DFT results

Calculations on the gas-phase dissociative ionization e⁻ + Ir(thd) → Ir + thd⁺ (rearranged) + 2 e⁻ (thd: 2,2,6,6-tetramethyl-3,5-heptanedionato) with r2SCAN-D4//ωB97X-D3(BJ) (remark: not checked against measurements; includes a large, rough spin-orbit shift) yield an Eth (thermochemical, 0 K) of 9.60 eV.

Calculations on the AlH⁻ + I dissociation channel of electron attachment to an isolated AlHI molecule with CCSD(T)//ωB97X-D3(BJ) (remark: not checked against measurements) yield an Eth (thermochemical, 0 K) of 1.91 eV.

Calculations on the gas-phase dissociative electron attachment e⁻ + PH2Et → PH2 + C2H5⁻ with PBE0-D3(BJ)//ωB97X-D3(BJ) (remark: not checked against measurements) yield an Eth (thermochemical, 0 K) of 3.24 eV.

With PBE0-D3(BJ)//ωB97X-D3(BJ), we obtain for the gas-phase dissociative ionization e⁻ + Rh(allyl)3 → Rh(allyl)2 + allyl⁺ + 2 e⁻ (remark: not checked against measurements) an Eth (thermochemical, 0 K) of 10.14 eV.

With PBE0-D3(BJ)//ωB97X-D3(BJ), we obtain for the gas-phase ion-pair formation e⁻ + NiCp(allyl) → NiCp⁺ + allyl⁻ + e⁻ (remark: not checked against measurements) an Eth (thermochemical, 0 K) of 9.25 eV.

Calculations on the gas-phase dissociative ionization e⁻ + InMe(OH2) → In(OH2)⁺ + CH3 + 2 e⁻ with CCSD(T)//ωB97X-D3(BJ) (remark: not checked against measurements) yield an Eth (thermochemical, 0 K) of 7.33 eV.

Calculations on the gas-phase dissociative electron attachment e⁻ + Mo(NCMe)2 → Mo(NCMe)⁻ + MeCN (NCMe: acetonitrile) with ωB97M-V//ωB97X-D3(BJ) (remark: not checked against measurements; a ground state's spin is unsure) yield an Eth (thermochemical, 0 K) of -0.15 eV.

With ωB97M-V//ωB97X-D3(BJ), we obtain for the reaction CrO2Br2(g) + e⁻ → CrOBr2⁺(g) + O⁻(g) + e⁻ (remark: not checked against measurements; unsure, as CCSD(T) disagrees; the double hybrid and the other functionals disagree; spin-contaminated) an Eth (thermochemical, 0 K) of 12.30 eV.

Calculations on the gas-phase dissociative electron attachment e⁻ + Bi(vinyl)3 → Bi(vinyl)2⁻ + C2H3 with B2GP-PLYP-D3(BJ)//ωB97X-D3(BJ) (remark: not checked against measurements) yield an Eth (thermochemical, 0 K) of 1.18 eV.

Calculations on the gas-phase dissociative ionization e⁻ + YCl3 → YCl2⁺ + Cl + 2 e⁻ with PBE0-D3(BJ)//ωB97X-D3(BJ) (remark: not checked against measurements) yield an Eth (thermochemical, 0 K) of 11.81 eV.

With PBE0-D3(BJ)//ωB97X-D3(BJ), we obtain for the gas-phase dissociative ionization e⁻ + TiCl2(NMe2) → TiCl(NMe2) + Cl⁺ + 2 e⁻ (remark: not checked against measurements) an Eth (thermochemical, 0 K) of 17.82 eV.

Calculations on gas-phase dissociative attachment (e + NCl2Br → Cl + NClBr⁻, anion made up of weakly associated fragments) with CCSD(T)//ωB97X-D3(BJ) (remark: not checked against measurements) yield an Eth (thermochemical, 0 K) of -0.75 eV.

Calculations on the gas-phase dissociative electron attachment e⁻ + SnF4(NH3) → SnF3(NH3) + F⁻ with ωB97M-V//ωB97X-D3(BJ) (remark: not checked against measurements) yield an Eth (thermochemical, 0 K) of 1.42 eV.

Calculations on the gas-phase ion-pair formation e⁻ + FeF2 → FeF⁺ + F⁻ + e⁻ with PBE0-D3(BJ)//ωB97X-D3(BJ) (remark: not checked against measurements) yield an Eth (thermochemical, 0 K) of 10.62 eV.

Calculations on the gas-phase dissociative ionization e⁻ + BH3(thf) → BH3 + THF⁺ + 2 e⁻ (thf: tetrahydrofuran) with CCSD(T)//ωB97X-D3(BJ) (remark: not checked against measurements) yield an Eth (thermochemical, 0 K) of 10.27 eV.

Calculations on the gas-phase dissociative ionization e⁻ + Te(NMe2)2 → Te(NMe2)⁺ + NMe2 + 2 e⁻ with ωB97M-V//ωB97X-D3(BJ) (remark: not checked against measurements; spin-contaminated) yield an Eth (thermochemical, 0 K) of 9.25 eV.